DFT results

crystal  space group  system  theory  result
Tm2AlGe2  #127  -  PBEsol, Reuss's bound at 300 K  Reuss-averaged bulk modulus at 300 K (PBEsol) 82.5 GPa
Na2InBr3  #129  -  perturbation theory for the dielectric response (r2SCAN)  high-frequency dielectric constant ε∞ used in the polaron model 3.96
Mg(SCN)2  #58  -  DFT (r2SCAN)  calculated density 1.91 g cm⁻³; crystal binding energy relative to isolated atoms 4.87 eV/atom
CuAlSn2As4  #82  -  hybrid DFT (HSE06)  net spin moment 0.00 μB per atom
SrSn2BrF5  #99  -  hybrid DFT (HSE06)  computed Eg 2.97 eV
KCu2S2  #139  wavelength: 1064, thickness: 10  DFT (PBEsol)  minimum principal-axis plasma energy ħω_p,min 1.42 eV; middle principal plasma frequency normalised by the highest 1; transparency bandwidth above the lowest plasmon energy 0.53 eV; 1064 nm reflectivity 59 %; localised surface plasmon Q factor (−ε1/ε2) for 1064 nm light 2.09; L* 53
HfMoSi  P4/nmm  -  DFT (r2SCAN)  hyperbolic bandwidth 0.00 eV; CIELAB chroma C*ab 3; L* 81; redness (a*) 2; colour coordinate b* 3; minimum principal-axis plasma energy ħω_p,min 3.69 eV
YCd2In  #123  -  DFT (r2SCAN)  net spin moment 0.00 μB per atom